rMS-RPBEl run on TiSiC2 in #186, (10-10) in-plane biaxial strain of -3% finished: volume = 11.4 Å³/atom
DFT-PBEsol run on Al2Ga2As3Sb in #38 finished: volume = 24.2 Å³/atom